PBE gives ZrTiN₂ [R3̄m] (at 20 GPa) a dilatation ΔV/V of -6.579 %. PBE gives YNi₂B₂C [I4/mmm] (at 5 GPa) a dilatation ΔV/V of -2.503 %. PBEsol gives La2FeAlO6 [P4/mmm] (at 8 GPa) a dilatation ΔV/V of -3.561 %. r2SCAN gives TaMo₂N₃ [P3̄m1] (at 6 GPa) a dilatation ΔV/V of -1.699 %. PBEsol predicts that CaMgOS [R3m] (at 2.5 GPa) has a dilatation ΔV/V of -2.684 %. PBEsol gives InAl₅N₆ [P3m1] (at 15 GPa) a dilatation ΔV/V of -6.749 %. PBEsol predicts that CaMgTe2Se8 [I-4] (at 4 GPa) has a dilatation ΔV/V of -6.348 %. PBE gives YbReMnSb₂ [P3m1] (at 2 GPa) a dilatation ΔV/V of -2.634 %. PBE predicts that MgTe [P6₃mc] (at 3 GPa) has a dilatation ΔV/V of -7.233 %. PBE predicts that Ba₃Mg₂Bi₃ [P4̄m2] (at 4.5 GPa) has a dilatation ΔV/V of -16.52 %. rev-vdW-DF2 gives MoReTe₄ [P6̄m2] (at 4 GPa) a dilatation ΔV/V of -8.947 %. r2SCAN predicts that Hf₂TiVN₄ [P4mm] (at 4 GPa) has a dilatation ΔV/V of -1.414 %. PBE predicts that LaBiGa₂O₆ [P4/mmm] (at 2.5 GPa) has a dilatation ΔV/V of -1.371 %. r2SCAN+D3(BJ) gives In2Ga6Te3Se5 [P3m1] (at 2 GPa) a dilatation ΔV/V of -5.848 %. PBEsol gives wurtzite ZnTe [P6₃mc] (at 2 GPa) a dilatation ΔV/V of -3.487 %. PBE predicts that InGaAsSb [R3m] (at 6 GPa) has a dilatation ΔV/V of -9.637 %. r2SCAN+D3(BJ) predicts that Cu2ZnSnO4 [P4mm] (at 2 GPa) has a dilatation ΔV/V of -5.366 %. PBE+D3(BJ) predicts that 1T-TiTe2 [P-3m1] (at 4 GPa) has a dilatation ΔV/V of -7.238 %. PBEsol predicts that Co3NiCu3Zn [P-6m2] (at 2 GPa) has a dilatation ΔV/V of -1.007 %. PBE predicts that Zr₂InS₃ [P3̄m1] (at 1.5 GPa) has a dilatation ΔV/V of -3.409 %. r2SCAN gives TiZrO₄ [R3̄m] (at 10 GPa) a dilatation ΔV/V of -3.522 %. PBEsol predicts that Cs₂AuBiBr₆ [P4/mmm] (at 3 GPa) has a dilatation ΔV/V of -8.768 %. PBEsol predicts that LuYAl2O6 [P4/mmm] (at 6 GPa) has a dilatation ΔV/V of -2.578 %. r2SCAN predicts that LaPd₂In [P6₃/mmc] (at 2 GPa) has a dilatation ΔV/V of -2.140 %. rev-vdW-DF2 predicts that PbSiCSn [P3m1] (at 4 GPa) has a dilatation ΔV/V of -4.972 %. PBE predicts that Na₂Bi₂SO₃ [Imm2] (at 1 GPa) has a dilatation ΔV/V of -2.762 %. rVV10 gives Ge2Ga2Te5 [P-3m1] (at 2 GPa) a dilatation ΔV/V of -4.827 %. PBEsol gives tetragonal CsPb2Cl5 [I4/mcm] (at 3 GPa) a dilatation ΔV/V of -12.04 %. rev-vdW-DF2 predicts that GeBi₄Te₇ [P3̄m1] (at 1 GPa) has a dilatation ΔV/V of -2.590 %. PBE+D3(BJ) predicts that LiYZn₆P₅ [I4mm] (at 0.5 GPa) has a dilatation ΔV/V of -1.048 %. PBEsol gives PtPb₄ [P4/nbm] (at 3 GPa) a dilatation ΔV/V of -4.447 %. r2SCAN predicts that Cd₂Zn₃S₄Se [R3m] (at 1.5 GPa) has a dilatation ΔV/V of -2.107 %.